Crystal	Space group	Method	Theoretical energy band gap [eV]
W3Mo5	C2	r2SCAN	0.00